Cu1 Li4 O6 W1 (C2, no. 5)
functional: r²SCAN shifted to the HSE06 gap
direct absorption edge (α = 1 μm⁻¹): 3.49 eV
calculated absorption onset energy minus bandgap: 0.09 eV
direct absorption edge (α = 10 μm⁻¹): 4.72 eV
α at 589 nm (direct transitions only): 0.00 per μm
photovoltaic efficiency limit of a 0.5 μm film from direct optical transitions: 0.7 %